Formula & Symmetry & Case & Theory & Remark & Result & measured \\
\hline
B1 Be1 Cu5 F16 Li1 & P1 & - & hybrid DFT (HSE06) & - & calculated smallest direct band-gap energy E$_{g}$,dir 4.53 eV & - \\
Mg1 Pb1 Se2 & P3m1 & - & r2SCAN, of the electrons alone & - & optical birefringence 0.121; refr. index 2.639 & - \\
Te1 Ti3 & Pm-3n & - & r2SCAN+rVV10 & the magnetic order is undecided & maximum magnetic moment on an individual atom 0.31 μ_B; J$_{s}$ 0.23 T; Fermi-level spin polarization magnitude 25 %; lowest energy among non-FM spin configurations, referenced to FM 1 meV per magnetic atom & - \\
Ba1 Pt1 Sn3 & I4mm & - & PBEsol, Reuss's bound at 300 K & - & Reuss-averaged bulk modulus at 300 K (PBEsol) 66.6 GPa & - \\
Cd3 Mg1 Na1 P3 & Cm & - & DFT (r2SCAN) & - & mean atomic volume 22.4 Å^3/atom & - \\
Mg1 Rh4 Y1 & F-43m & - & isotropic Eliashberg theory in PBEsol & - & isotropic Migdal–Eliashberg critical temperature 1.4 K & - \\
Be1 Ge1 O3 & C2/m & - & DFT (r2SCAN) & - & conduction-band density of states effective mass 0.41 m₀; electron effective mass in the lightest direction 0.35 m₀; electron effective mass in the heaviest direction 0.50 m₀; vertical energy gap from the conduction band edge to the next band up 1.88 eV; m*$_{DOS}$,h 13.01 m₀; lowest hole effective mass in any crystal direction 0.77 m₀ & - \\
B1 La1 Si2 Tc2 & P4/mmm & - & PBEsol, quasi-harmonic to first order & - & α$_{L}$ (directional mean, 300 K, PBEsol) 6.9 ppm/°C; mean linear CTE (300–1000 K, PBEsol) 7.7 ppm/°C; GGA-PBEsol mean Grüneisen coefficient at 300 K 1.50; thermal pressure coefficient αK_T at 300 K (PBEsol) 3.38 MPa/K & - \\
Ag2WO4 & P31m & - & DFT (r2SCAN) & - & crystallographic density D$_{x}$ 8.23 g/cm³; decomposition energy ΔE$_{d}$ (compound minus competing phases) 58 meV/atom; cohesion energy 4.93 eV/atom & Ag2WO4 (high-temperature, Pnn2): density = 7.88 g/cm³ \\
Cs1 Li1 Se3 Ti1 & Cmc2$_{1}$ & - & r2SCAN, of the electrons alone & - & optical birefringence 0.824; refr. index 2.598 & - \\
Mo2TcB2 & P4/mbm & - & linear response in PBEsol & - & electron-phonon coupling strength 0.95 & - \\
Cr2 Na2 O7 & C2/m & - & B3LYP & - & net spin moment 0.00 μB/atom & - \\
C1 Ca2 F2 N2 & P2$_{1}$/m & - & hybrid DFT (HSE06) & - & ε$_{∞}$ 2.63; lowest optical phonon frequency at Γ 50 1/cm; max. Gamma-point phonon frequency (incl. LO/TO splitting) 2211 1/cm & - \\
BaSrPd & P213 & - & r2SCAN+rVV10 & - & crystallographic density D$_{x}$ 4.83 g/cm³; decomposition energy ΔE$_{d}$ (compound minus competing phases) 41 meV/atom; cohesion energy 3.26 eV/atom; DOS at the Fermi level 0.32 per eV per atom & - \\
K2CaBeF6 & I-42m & - & the learned potential PET-MAD, at its own relaxed structure and not DFT's & - & mean atomic volume of the MLFF-optimized structure 15.11 Å^3/atom; E$_{f}$ (MLIP energies, MLIP-relaxed geometries) -3.513 eV/atom; machine-learned force field energy above the hull of competing phases at MLFF-optimised geometries 103 meV/atom & - \\
YBi2O3Cl3 & C2/m & - & DD-RSH-CAM with spin-orbit coupling & - & calculated energy gap 4.88 eV & - \\
Bi2 In1 Na1 O6 & R3 & temperature: 300 & Boltzmann equation in PET-MAD, on a structure that the potential relaxed and DFT didn't & - & average lattice thermal conductivity at 300 K from the Boltzmann transport equation with a machine-learned potential 2.37 W m⁻¹ K⁻¹; κ$_{ph}$ at 300 K along the most thermally conductive direction, from the BTE using a machine learning potential (MLP) 2.59 W m⁻¹ K⁻¹; smallest principal value of the MLIP-based BTE lattice thermal conductivity tensor at 300 K 1.92 W m⁻¹ K⁻¹; ratio of maximum to minimum directional lattice thermal conductivity at 300 K from the Boltzmann transport equation with a machine learning interatomic potential 1.35; average isotopically pure lattice thermal conductivity at 300 K (BTE, machine-learning potential) 2.37 W m⁻¹ K⁻¹; mean frequency-normalised phonon linewidth at 300 K from MLIP-based Boltzmann transport 3.7 % & - \\
CsCl-type CaPd & Pm-3m & compare: structure & DFT (LDA) & - & calculated LDA band gap 0.00 eV & - \\
rosiaite-type PbSb$_{2}$O$_{6}$ & - & - & hybrid DFT (HSE06) & - & calculated smallest direct band-gap energy E$_{g}$,dir 3.86 eV; crystallographic density D$_{x}$ 6.84 g/cm³; decomposition energy ΔE$_{d}$ (compound minus competing phases) -108 meV/atom & - \\
B2 YbRu & - & - & DFT (r2SCAN) & - & formation energy from the elements -0.04 eV/atom & - \\
Cd3 Lu2 Sn3 & Fmmm & wavelength: 633, thickness: 10 & DFT (r2SCAN) & - & lowest of the three principal plasma energies 5.43 eV; plasma frequency anisotropy ω$_{p}$,mid/ω$_{p}$,max along the principal axes 0.99; reflectance at 633 nm 70 %; −ε′/ε″ (633 nm) 0.65; L* 86; a* 0.00 & - \\
Br4 Sb2 Zn5 & C2 & - & perturbation theory for the dielectric response (r2SCAN) & - & high-frequency dielectric constant ε$_{∞}$ used in the polaron model 5.84 & - \\
Rb2 S4 Te1 Zn2 & C2/m & - & r2SCAN+rVV10 & - & decomposition energy ΔE$_{d}$ (compound minus competing phases) 84 meV/atom & - \\
Co1 Ge2 H6 Mg6 & P-3m1 & - & DFT (r2SCAN) & - & calculated energy gap 0.00 eV & - \\
Ge1 La1 Pt1 & I4$_{1}$md & - & DFT (r2SCAN) & - & formation energy from the elements -1.20 eV/atom & - \\
MgInCl3 & R3m & - & DFT (r2SCAN) & - & crystallographic density D$_{x}$ 3.29 g/cm³; cohesion energy 3.27 eV/atom & - \\
HgZn3O4 & C2/c & - & r2SCAN+rVV10 & - & net spin moment 0.00 μB/atom & - \\
ordered Hg$_{0.5}$Cd$_{0.5}$S$_{2}$C$_{2}$N$_{2}$ & I-4 & - & DFT (r2SCAN) & - & mean atomic volume 20.4 Å^3/atom & - \\
I7 Se1 Ta3 & P6$_{3}$mc & - & rev-vdW-DF2 & - & mean atomic volume 30.7 Å^3/atom & - \\
Ag1 Hg3 I1 Te3 & Amm2 & - & DFT (r2SCAN) & - & net spin moment 0.00 μB/atom & - \\
AgF & P63/mmc & - & DFT (r2SCAN) & - & calculated energy gap 0.18 eV & AgF (Fm-3m): band gap = 2.8 eV \\
I1 Ir1 La2 & R-3m & - & DFT (r2SCAN) & - & line resistivity at 8 nm linewidth and 300 K (square cross-section, r2SCAN) 78.0 μΩ-cm & - \\